Calculated properties

Formula & Symmetry & Case & Theory & Remark & Calculated band gap Eg [eV] \\
\hline
Ag2Al3 & - & (001)-oriented slab, about 10 Å thick (on the ordered crystal's own axes), with Sn for the outermost Al & revPBE & - & 0.00 \\
Sb2AsPF & C2/m & - & r2SCAN meta-GGA & - & 0.00 \\
ordered Sn0.5Ge0.5Se0.5S0.5 & Amm2 & - & DFT (PBEsol) & doubtful: the gap is so narrow that the bands may be crossed or inverted & 0.07 \\
Hf2Ti2NbN5 & Imm2 & (010) surface, 4.4 Å film & r2SCAN meta-GGA & - & 0.00 \\